First-principles data

At the PBEsol level, a (0001) film of Co (about 10 Å thick, with Rh for the outermost Co) shows a work function of 5.37 eV. According to mBEEF, the (010) facet of MnFeGe (manganese iron germanide) (space group No. 59) (9.4 Å film) has a work function of 4.48 eV. According to PBEsol, the (110) surface of Mg5In4Al (space group P4/mmm) (9.0 Å film) has a work function of 3.98 eV. According to HISS, the (11$\bar{2}$0) facet of W$_2$RuNi$_2$Si$_4$ (tungsten ruthenium nickel silicide) (space group No. 156) (7.8 Å film) has a work function of 4.64 eV.